Simulation summary

Calculations on O4RuTi (Cmmm, #65) with GGA-PBEsol yield a N(E) within ~0.4 eV of EF of 0.551 states/eV per atom, a spin polarization near the Fermi level of -30.52 % and a max. atomic spin moment ms of 0.609 μB.

With SCAN, we obtain for a neutral missing Ba atom (site 2 of 2) in Ba3HfNb2O9 (P4/mmm, #123) (supercell of 30 atoms) (remark: doubtful: the average over energy may be far from the value at the Fermi level itself, and can even change the other way) a N(E) within ~0.4 eV of EF of 0.170 states/eV per atom.

With GGA-PBE, we obtain for N-site C (site 1 of 3) in ordered Hf0.2Zr0.8N (C2/m, #12) (1 out of 15) a N(E) within ~0.4 eV of EF of 0.309 states/eV per atom.

With DFT-LDA, we obtain for AgIn8Ni3 (P422, #89) a N(E) within ~0.4 eV of EF of 0.508 states/eV per atom.